First-principles data

r²SCAN+U+rVV10 gives Br8 Fe2 K3 [P$\bar{1}$] an avg. Bader charge (K) of 0.87 e, an avg. Bader charge (Fe) of 1.34 e and an avg. Bader charge (Br) of -0.66 e.